First-principles data

r2SCAN molecular dynamics run on bare m-HfO2(-111) surface, recoil ejection of O from the surface, O atom 1.94 Å below the topmost atom, with 4 O-Hf bonds to the surface, 13.7 eV recoil along the outward surface normal, 1.31 nm² cell, 0 K, single trajectory finished: force on oxygen directed back towards the surface at 41.61 fs = 1.47 eV/Å, force on oxygen directed back towards the surface at 51.84 fs = 0.97 eV/Å, force on oxygen directed back towards the surface at 63.24 fs = 0.57 eV/Å, force on oxygen directed back towards the surface at 75.54 fs = 0.28 eV/Å
r2SCAN molecular dynamics run on bare amorphous Al2O3, recoil ejection of O from the surface, kick along the outward normal to the O atom, which has 2 O-Al bonds to the surface and is outermost, 1.11 nm² cell at 0 K, one trajectory after a recoil of 11.21 eV (remark: a learned potential made the glass) finished: force on oxygen directed back towards the surface at 56.4 fs = 0.63 eV/Å, force on oxygen directed back towards the surface at 71.29 fs = 0.37 eV/Å, force on oxygen directed back towards the surface at 89.53 fs = 0.20 eV/Å
r2SCAN molecular dynamics run on bare wz-ZnO(10-10), recoil ejection of O from the surface, one run with a 9.661 eV kick on the outermost O, 3-fold O-Zn bonded to the surface, 50° from the outward normal at a random open azimuth, 1.34 nm² surface cell at 0 K (remark: may be off, as the trajectory didn't conserve energy well) finished: force on oxygen directed back towards the surface at 7.75 fs = 0.57 eV/Å, force on oxygen directed back towards the surface at 15.37 fs = 3.12 eV/Å, force on oxygen directed back towards the surface at 25.42 fs = 1.50 eV/Å, force on oxygen directed back towards the surface at 36.67 fs = 1.23 eV/Å, force on oxygen directed back towards the surface at 52.91 fs = 0.72 eV/Å, force on oxygen directed back towards the surface at 74.55 fs = 0.20 eV/Å